Computed values

When cubic CsW₂N₆ in Fd-3m, no. 227 (at 2.5 GPa) is calculated with PW91, the density of states within about 0.4 eV of the Fermi level is 0.988 states/eV per atom.